Formula & Space group & Case & Method & Remark & Result & experimental value \\
\hline
monoclinic INi$_{2}$P & Cm & - & GGA-PBE & - & volume 18.3 Å³ per atom & - \\
rhombohedral Pd$_{4}$Pt & R$\bar{3}$m & - & EAM (force field) & - & volume 14.7 Å³ per atom & - \\
tetragonal AlSb$_{2}$Tl & P$\bar{4}$m2 & shear strain of +4.5% between the [100] and [001] directions & PBE0 & doubtful: the k-mesh, or the interpolation on it, may be too coarse & theoretical smallest direct gap 0.905 eV & - \\
rhombohedral Cd$_{2}$SSe & R3m & - & GGA-PBEsol & - & lattice constant a 4.201 Å; lattice constant c 20.62 Å; density 5.310 g/cm³; mean distance to the nearest neighbour 2.546 Å & - \\
tetragonal Co$_{9}$Ta$_{2}$Ti & P4/mmm & at 5 GPa & GGA-PBEsol & - & change in volume -1.815 % & - \\
tetragonal Cl$_{2}$Mg & P4$_{2}$/mnm & (001) in-plane biaxial strain of -2% & GGA-PBE & - & lattice constant a 5.894 Å; lattice constant c 3.793 Å; density 2.400 g/cm³; mean distance to the nearest neighbour 2.507 Å; shortest distance from Cl to its first shell of neighbours 2.507 Å; longest distance from Cl to its first shell of neighbours 2.527 Å & unstrained Cl2Mg (R-3m): density 2.3 g/cm³ (298 K) \\
orthorhombic N$_{2}$SiZn & - & under uniaxial strain of +0.5% in the [100] direction & MACE-MPA-0 (machine-learned potential) & - & energy relative to the unstrained cell 0.236 meV/atom; uniaxial stress, positive in tension 1.436 GPa & - \\
orthorhombic HfO$_{4}$W & Cmmm & (001) in-plane biaxial strain of -2.4% & LAK & - & density of states within about 0.2 eV of the Fermi level 0.783 states/eV per atom & - \\
orthorhombic AsBInSb & Pmm2 & - & GGA-PBE & - & density of states within about 0.2 eV of the Fermi level 0.486 states/eV per atom; mean Fermi velocity 6.621 10⁵ m/s & - \\
rhombohedral Ni$_{3}$PtSi$_{4}$ & R3 & - & PET-OMat-S (machine-learned potential) & - & energy of formation -0.36 eV per atom & - \\
diamond cubic Si & Fd$\bar{3}$m & - & GW (G₀W₀@LDA) & - & theoretical band gap 1.18 eV & band gap 1.17 eV (0 K) \\
Mo2Pt4NiSi5 & Pm & -2% uniaxial strain along [001] & DFT-LDA & - & density of states within about 0.4 eV of the Fermi level 0.477 states/eV per atom & - \\